Crystal  Case  Theory  Remark  Average polar displacement of Ti along a [Å]  Mean polar displacement Δ_Ti along b [Å]  Mean Ti polar displacement along the c axis [Å]
(110) superlattice composed of the perovskites SrTiO3 and BaTiO3  1 and 3 cation planes in turn, stress-free, space group Pm, pseudocubic axes a ≤ b  LDA  not checked against measurements; omits the quantum motion that keeps real SrTiO3 non-polar  0.070  0.070  0.051
PbTiO3 (perovskite)  film orientation (001), biaxial strain 0%, space group Amm2 (No. 38), pseudocubic frame with a ≤ b  LDA  not checked against measurements  0.152  0.152  0.000
anatase-type TiO2 doped with 1 Ti-site Y and 1 O-site Cl per 16 formula units  minimum-energy configuration among those sampled, fully optimized, Pm symmetry, axes as in undistorted anatase, ordered a ≤ b  PBEsol  not checked against measurements; includes local shifts around the defects  0.034  0.000  0.002
rutile cell of 16 TiO2 formula units with 2 Ti replaced with Al and 1 O atom removed  lowest-energy ordering sampled, (110) thin film, 50% of the misfit with MoO2 accommodated elastically, Cm structure, undistorted rutile axes labeled so that a ≤ b  LDA  not checked against measurements; the rutile cell can't hold a distortion that may lower it; for one orientation of the dopants; undoped rutile TiO2 comes out much too soft; includes local shifts around the defects  0.034  0.034  0.017